DFT results

Crystal & Space group & System & Functional & Remark & Result \\
\hline
non-crystalline InGaZnO$_4$ & - & In atom (bonded to 6 O; 3.71 Å from the defect) at an O vacancy with one H 2.3 Å away (charge +1; as H on metal; the missing O was bonded to 1 In, 1 Ga and 2 Zn; the metals nearest to the vacant site are Ga at 2.0 Å, Zn at 2.2 Å, Zn at 2.4 Å, In at 3.0 Å and Ga at 3.1 Å) & HSE06 on r2SCAN geometries & such values missed their lab check, which had only other elements; a learned potential made the glass & quadrupole coupling constant C_Q of ¹¹⁵In -163 MHz \\
chd* → cyclo[CH$_2$CHCHCHCHCH]* + H* over rhodium (111) precovered with 7.9 CO adsorbates per nm² & - & 1.01 nm² cell, chd: 1,3-cyclohexadiene & rev-vdW-DF2 & this method missed its lab check on clean surfaces' barriers; the clean surface's value is doubtful & ΔE$_{TS}$ relative to the clean surface (gas-phase reference for both) 0.58 eV \\
cubic MgO & #225 & $\mathrm{Ti_{Mg}}$–$\mathrm{H_{i}}$ complex, charge +1, C3v symmetry, local vibrational mode: the 2nd highest of 2, 2-fold degenerate & RPBE at r2SCAN's lattice & - & harmonic wavenumber 1476 cm^-1 \\
non-crystalline In–Ga–Zn oxide with [In]:[Ga]:[Zn] = 2:1:1 & - & O atom (bonded to 1 In, 2 Ga and 1 Zn; to 1 In, 1 Ga and 1 Zn without the defect; 1.77 Å from the defect) at an O vacancy (charge +2; the missing O was bonded to 1 In and 2 Ga; nearest metals Ga at 1.7 Å, Ga at 2.2 Å, In at 2.3 Å, Zn at 3.1 Å and In at 3.3 Å) & r²SCAN & such values missed their lab check; a learned potential made the glass; includes a lasting rearrangement of the glass & ¹⁷O quadrupole coupling C_Q (eQV_zz/h) 5.49 MHz; quadrupole asymmetry parameter η 0.30 \\
α-cristobalite SiO$_2$(101) surface with 4.9 single silanol groups per nm² & - & band of the rock of CH3 bonded to Si (the highest in wavenumber of 3 such; 3 modes per cell) at the reacting site before the step O-SiMe3* + AlCl3 → O-AlCl2* + SiMe3Cl (earlier: SiMe3(NMe2) binds at O-H and loses NMe2 as HNMe2), slab model with a cell area of 1.6 nm² & GGA-PBEsol & not checked against measurements & absolute IR intensity A per cell (E-field perpendicular to the surface) 29 km/mol \\
substitutional Pd at the Ti site 2.8 Å below the Si/Ti-terminated C54-TiSi$_2$(131) surface & - & unit cell with a < b < c & rev-vdW-DF2 & - & height of the palladium atom over the uppermost atoms of the pristine surface -3.00 Å; off-center displacement of Pd 0.19 Å; shortest Pd–Si distance 2.52 Å; atoms-in-molecules (AIM) charge of palladium -0.67 e; maximum relaxation distance of any host atom 0.38 Å \\
cubic Mo & #229 & V randomly substituted for Mo, N$_{defects}$/N$_{sites}$ = 25.0/100 & GGA-PBEsol & - & smallest nearest-neighbour separation between vanadium atoms 2.59 Å; smallest separation between any vanadium atom and its nearest molybdenum neighbour 2.59 Å; smallest nearest-neighbour separation between molybdenum atoms 2.61 Å \\
Ir interstitial in a-SnO$_2$ & - & charge q = -1, average of all cells & r²SCAN & a learned potential made the glass; charge or spin leaves the guest in some cells & Bader charge of Ir in the initial state of the migration 0.80 e; total magnetization at the starting point of the migration path 0.0 μB; NN distance of Ir (initial state, IS, of the migration path) 2.02 Å; strain energy of the glass in the initial state of migration 4.20 eV \\